First-principles data

CaSrSTe (R3m) by PET-MAD-S 1.6 (machine-learned potential) → stiffness matrix element C44 36.18 GPa, Poisson's ratio (Hill) 0.242, longitudinal wave speed c$_{L}$ in a polycrystal 4.566 km/s, transverse wave speed c$_{T}$ in a polycrystalline solid 2.664 km/s, θ$_{D}$ from elastic constants 283.7 K
Ga$_{4}$Al$_{2}$As$_{5}$Sb (P3m1, No. 156) by PET-OMat-S (machine-learned potential) → stiffness matrix element C44 28.61 GPa, Poisson's ratio (Hill) 0.253, empirically estimated Vickers hardness 5.069 GPa, longitudinal wave speed c$_{L}$ in a polycrystal 4.686 km/s, transverse wave speed c$_{T}$ in a polycrystalline solid 2.695 km/s, θ$_{D}$ from elastic constants 305.4 K
A15 trimolybdenum silicide by HSE06 → formation enthalpy -0.34 eV atom⁻¹; vs expt.: formation enthalpy -0.3016 eV/atom (cubic)
YHfCu (P4/nmm, No. 129) by PBEsol → VRH shear modulus G 34.80 GPa, aggregate Young's modulus Y (VRH) 91.69 GPa, stiffness matrix element C11 122.5 GPa, stiffness matrix element C12 47.07 GPa, stiffness matrix element C13 69.40 GPa, stiffness matrix element C33 148.6 GPa